DFT results

Crystal	Space group	Theory	Result
CO$_4$Si	P1	MACE-MPA-0 (machine-learned potential)	VRH shear modulus G 36.27 GPa; E$_{VRH}$ 90.87 GPa
MoO$_8$Sn$_2$V	Imm2	PET-OMat-S (machine-learned potential)	VRH shear modulus G 82.29 GPa; E$_{VRH}$ 216.5 GPa; highest Γ-point phonon frequency of the simulation cell 784.5 cm^-1; mixing energy relative to V$_3$MoO$_8$ and Sn$_3$MoO$_8$ in the Immm structure 19.20 meV atom⁻¹; isotropic Poisson ratio (VRH) 0.315; aggregate compressional wave velocity V$_P$ 7.145 km/s